r2SCAN meta-GGA gives Sc2Ni2Zn3 [C2/m] a states at the Fermi level of 0.51 per eV per atom.
r2SCAN meta-GGA predicts that monoclinic Au6Zn2In [C2/m, monoclinic] has an electrons per atom (filled shells, In 5p) of 2.4 and a band centre from the Fermi level (filled shells, In 5p) of -3.62 eV.
r2SCAN meta-GGA predicts that tetragonal Ni2Rh4GaAl [P4/mmm, tetragonal] has a field gradient Vzz (Al) of -0.05 ×10²¹ V/m², a field gradient's asymmetry (Al) of 0.00, a quadrupole coupling size (Al) of 0.162 MHz and a highest NQR line (Al) of 0.049 MHz.
r2SCAN meta-GGA predicts that monoclinic alumina [C2/m, monoclinic] has an electrons per atom (filled shells, Al 3p) of 0.7, a band centre from the valence band top (filled shells, Al 3p) of -4.79 eV, an electrons per atom (filled shells, O 2p) of 5.2 and a band centre from the valence band top (filled shells, O 2p) of -3.69 eV.